Calculated properties

* SrN3Cl (space group #11), gap: HSE06, wavelength: 589, thickness: 500: r2SCAN+rVV10 with independent particles and HSE06's gap IPA optical dielectric constant 3.51
* Cd3Li2SiSb4 (space group #121): r2SCAN with independent particles and r2SCAN's gap IPA optical dielectric constant 13.89, spread of the absorption onset energy E_onset between polarisations 0.07 eV
* Ba3Ge2O4Te3 (space group #160): r2SCAN with independent particles and HSE06's gap IPA optical dielectric constant 4.92, spread of the absorption onset energy E_onset between polarisations 0.18 eV, theoretical maximum solar cell efficiency for a film 500 nm thick 5.1 %, absorption coefficient at 589 nm 0.00 per μm
* ordered In0.5Al0.5Se (space group #160): r2SCAN+rVV10 with independent particles and r2SCAN+rVV10's gap IPA optical dielectric constant 7.21, spread of the absorption onset energy E_onset between polarisations 0.73 eV
* hexagonal strontium nickelate: r2SCAN with independent particles and r2SCAN's gap IPA optical dielectric constant 7.07, spread of the absorption onset energy E_onset between polarisations 0.11 eV
* InGaSe2 (space group R3m): r2SCAN+rVV10 with independent particles and HSE06's gap IPA optical dielectric constant 7.47, spread of the absorption onset energy E_onset between polarisations 0.99 eV, theoretical maximum solar cell efficiency for a film 500 nm thick 26.0 %, absorption coefficient at 589 nm 2.01 per μm
* cubic CdO2 (space group Pa-3): r2SCAN with independent particles and HSE06's gap IPA optical dielectric constant 3.60, constringence 22.0, spread of the absorption onset energy E_onset between polarisations 0.00 eV, theoretical maximum solar cell efficiency for a film 500 nm thick 2.5 %, absorption coefficient at 589 nm 0.00 per μm
* ThTe2Br2 (space group #12): an independent-particle absorption spectrum (r2SCAN+D4, shifted to HSE06's gap) IPA optical dielectric constant 6.92, zero-frequency birefringence at the independent-particle level 0.819, long-wavelength refractive index (IPA) 2.63, calculated absorption onset offset E_onset − Eg 0.98 eV
* SbNH2S (space group #71): r2SCAN with independent particles and optB86b-vdW's gap IPA optical dielectric constant 24.50, spread of the absorption onset energy E_onset between polarisations 1.59 eV
* SnWO4 (tin tungstate) (space group #15): r2SCAN with independent particles and HSE06's gap IPA optical dielectric constant 5.07, constringence 14.7, spread of the absorption onset energy E_onset between polarisations 0.32 eV, absorption coefficient at 589 nm 0.00 per μm
* wolframite-type magnesium molybdate (space group #13): r2SCAN with independent particles and HSE06's gap IPA optical dielectric constant 4.99, constringence 19.4, spread of the absorption onset energy E_onset between polarisations 0.33 eV, theoretical maximum solar cell efficiency for a film 500 nm thick 0.0 %, absorption coefficient at 589 nm 0.00 per μm
* HfInCl4F (space group #12): r2SCAN+rVV10 with independent particles and G0W0's gap IPA optical dielectric constant 3.49
* TlKTe3 (space group #44), gap: own, wavelength: 2000, thickness: 500: r2SCAN+rVV10 with independent particles and r2SCAN+rVV10's gap IPA optical dielectric constant 16.73
* SbSCl (antimony sulfochloride) (space group #6): an independent-particle absorption spectrum (r2SCAN+D4, shifted to HSE06's gap) IPA optical dielectric constant 5.35, zero-frequency birefringence at the independent-particle level 0.271, long-wavelength refractive index (IPA) 2.31, constringence 10.5, calculated absorption onset offset E_onset − Eg 0.21 eV
* InTe (indium monotelluride) (space group #160): r2SCAN+rVV10 with independent particles and HSE06's gap IPA optical dielectric constant 8.96, spread of the absorption onset energy E_onset between polarisations 1.05 eV, theoretical maximum solar cell efficiency for a film 500 nm thick 24.0 %, absorption coefficient at 589 nm 2.53 per μm
* BiGaRb2H2 (space group #44): r2SCAN+rVV10 with independent particles and r2SCAN+rVV10's gap IPA optical dielectric constant 6.82, spread of the absorption onset energy E_onset between polarisations 0.57 eV
* Cs2TeI2Cl4 (space group #139): r2SCAN+rVV10 with independent particles and HSE06's gap IPA optical dielectric constant 4.96, spread of the absorption onset energy E_onset between polarisations 0.01 eV, theoretical maximum solar cell efficiency for a film 500 nm thick 11.8 %, absorption coefficient at 589 nm 0.00 per μm
* GaInSeS (space group #164): r2SCAN with independent particles and rev-vdW-DF2's gap IPA optical dielectric constant 8.41, spread of the absorption onset energy E_onset between polarisations 1.18 eV
* HgRb2Cl4 (space group #123): r2SCAN+rVV10 with independent particles and HSE06's gap IPA optical dielectric constant 2.84, constringence 27.5, spread of the absorption onset energy E_onset between polarisations 0.24 eV, theoretical maximum solar cell efficiency for a film 500 nm thick 0.1 %, absorption coefficient at 589 nm 0.00 per μm
* BaAgP (space group P63/mmc), gap: HSE06, wavelength: 589, thickness: 500: r2SCAN with independent particles and HSE06's gap IPA optical dielectric constant 10.33
* CdBaAsH (space group #156): r2SCAN with independent particles and r2SCAN's gap IPA optical dielectric constant 9.58, spread of the absorption onset energy E_onset between polarisations 0.21 eV
* K2MgH4 (space group I4/mmm), gap: HSE06, wavelength: 589, thickness: 500: r2SCAN+rVV10 with independent particles and HSE06's gap IPA optical dielectric constant 2.89
* CsBr2Cl (cesium dibromochloride) (space group #62): r2SCAN+rVV10 with independent particles and HSE06's gap IPA optical dielectric constant 3.87, constringence 11.6, spread of the absorption onset energy E_onset between polarisations 0.28 eV, absorption coefficient at 589 nm 0.00 per μm
* AlBaGeH (space group #156): r2SCAN+rVV10 with independent particles and HSE06's gap IPA optical dielectric constant 11.94, spread of the absorption onset energy E_onset between polarisations 0.00 eV, theoretical maximum solar cell efficiency for a film 30 nm thick 13.2 %, absorption coefficient at 589 nm 15.17 per μm
* Sn2CsBr5 (space group #140): r2SCAN+rVV10 with independent particles and HSE06's gap IPA optical dielectric constant 4.74, constringence 11.8, spread of the absorption onset energy E_onset between polarisations 0.78 eV, theoretical maximum solar cell efficiency for a film 500 nm thick 2.1 %, absorption coefficient at 589 nm 0.00 per μm
* CuSe3Br (space group #53): r2SCAN+rVV10 with independent particles and HSE06's gap IPA optical dielectric constant 7.25, spread of the absorption onset energy E_onset between polarisations 0.29 eV, theoretical maximum solar cell efficiency for a film 500 nm thick 13.7 %, absorption coefficient at 589 nm 0.37 per μm
* InCsBr3 (space group #225): an independent-particle absorption spectrum (r2SCAN+rVV10, shifted to HSE06's gap) IPA optical dielectric constant 5.26, zero-frequency birefringence at the independent-particle level 0.000, long-wavelength refractive index (IPA) 2.29, spread of the absorption onset energy E_onset between polarisations 0.00 eV, calculated absorption onset offset E_onset − Eg 0.75 eV
* Si3Cl4F4 (space group #1): r2SCAN+rVV10 with independent particles and HSE06's gap IPA optical dielectric constant 2.86, constringence 8.1, spread of the absorption onset energy E_onset between polarisations 2.46 eV, theoretical maximum solar cell efficiency for a film 500 nm thick 5.6 %, absorption coefficient at 589 nm 0.00 per μm
* Sn17In2 (space group #5): r2SCAN+rVV10 with independent particles and HSE06's gap IPA optical dielectric constant 18.74, spread of the absorption onset energy E_onset between polarisations 0.09 eV, theoretical maximum solar cell efficiency for a film 30 nm thick 13.3 %, absorption coefficient at 589 nm 55.70 per μm
* Sn4Hg6Na3F23 (space group #1): r2SCAN with independent particles and HSE06's gap IPA optical dielectric constant 3.22, spread of the absorption onset energy E_onset between polarisations 0.01 eV, theoretical maximum solar cell efficiency for a film 500 nm thick 1.7 %, absorption coefficient at 589 nm 0.00 per μm
* NaB5C (space group #62): an independent-particle absorption spectrum (r2SCAN+rVV10, shifted to HSE06's gap) IPA optical dielectric constant 5.75, zero-frequency birefringence at the independent-particle level 0.064, long-wavelength refractive index (IPA) 2.40, spread of the absorption onset energy E_onset between polarisations 1.25 eV, calculated absorption onset offset E_onset − Eg 1.12 eV
* SnF3 (space group #148): r2SCAN with independent particles and HSE06's gap IPA optical dielectric constant 2.60, constringence 24.1, spread of the absorption onset energy E_onset between polarisations 0.14 eV, theoretical maximum solar cell efficiency for a film 500 nm thick 0.0 %, absorption coefficient at 589 nm 0.00 per μm